CsBeF3 (space group Pnma, orthorhombic) was studied in r2SCAN, where its magnetic moment equals 0.0 μB/atom. Within HSE06, Li6BBiN2 (space group P1) is found to have a calculated smallest direct band-gap energy Eg,dir of 2.00 eV. Within r2SCAN, Cu2(AsO4)F (space group C2/c, monoclinic) is found to have an energy advantage of parallel spin alignment over the best alternative arrangement of -16 meV per magnetic atom. Rb2Be2PtSe4 (space group Cmc21) (no spin) was studied in r²SCAN+rVV10, where its calculated band gap equals 1.7 eV. Within HSE06, ordered AuI0.25Cl1.75 (space group P1, triclinic) is found to have a calculated band gap of 1.7 eV. Within r2SCAN, La2V2O3S2 (space group I4/mmm, tetragonal) is found to have a ΔHf of -2.7 eV per atom. Th2Ge (space group I4/mcm) was studied in r2SCAN, where its bulk modulus K equals 83 GPa. Within HSE06, RbNa2BP2 (space group I4/mmm, tetragonal) is found to have a calculated band gap of 2.6 eV. NpPt2GeSi (space group P4/nmm, tetragonal) was studied in r2SCAN, where its ΔHf equals -0.9 eV per atom. Within PBEsol, La2TaSbO8 (space group C2, monoclinic) is found to have a magnetic moment of 0.0 μB/atom. Within r2SCAN, HfZrCuP2 (space group P-3m1, trigonal) is found to have an average volume per atom of 16 Å³ per atom. VCrP (space group P4/nmm, tetragonal) was studied in PBE, where its bulk modulus K equals 210 GPa.